MgBi2HfO6 (R3), shear strain of +1.5% between the [11-20] and [0001] directions; r2SCAN; energy relative to the unstrained structure 0.340 meV per atom; shear stress τ 0.540 GPa
MgYAg2 (Fm-3m); OFR2; electronic density of states near the Fermi level (within about 0.2 eV) 0.722 states/eV per atom; average vF 5.107 10⁵ m/s
TaNi3Al2 (P4/mmm); r2SCAN; electronic density of states near the Fermi level (within about 0.2 eV) 0.645 states/eV per atom; Drude plasma energy ħω_p averaged over directions 6.406 eV; Drude ħω_p (ab-plane component) 7.011 eV; Drude plasma frequency for light polarized along c 4.980 eV; directionally averaged resistivity–mean free path product 6.862 10⁻¹⁶ Ω m²; product of resistivity and electron mean free path in the ab plane 5.670 10⁻¹⁶ Ω m²
HfZrN2 (P63/mmc); r2SCAN (remark: doubtful); ρ(300 K) 38.5 uOhm cm
zinc-blende AlAs (F-43m), -1% biaxial strain in the (111) plane; r2SCAN; unit-cell parameter a 5.648 Å; crystallographic density Dx 3.757 g/cm³; average distance from each atom to its closest neighbor 2.442 Å; minimum first-shell coordination distance d_min of Al 2.442 Å; distance from Al to its farthest first-shell neighbor 2.456 Å; lattice strain perpendicular to the (111) planes 0.494 % [expt.: unstrained AlAs (cubic, F-43m): a = 5.66 Å (single crystal, 300 K); unstrained AlAs (zincblende, F-43m): density 3.76 g/cm³ (calculated from lattice parameter)]
ordered HgS0.75Te0.25 (Pmn2_1); r²SCAN+D4; calculated bandgap 0.00 eV
AuBiS2 (R-3m), -0.75% biaxial strain in the (0001) plane; PBEsol; cell volume per atom 27.8 Å^3/atom
antifluorite dimagnesium silicide; r2SCAN; lowest optical phonon frequency at Γ (imaginary shown as negative) 266.5 1/cm; average lattice thermal conductivity at 300 K 12.85 W/m·K; directionally averaged lattice thermal conductivity at 300 K without isotope scattering 13.96 W/m·K [expt.: thermal conductivity 7.91 W/(m K)]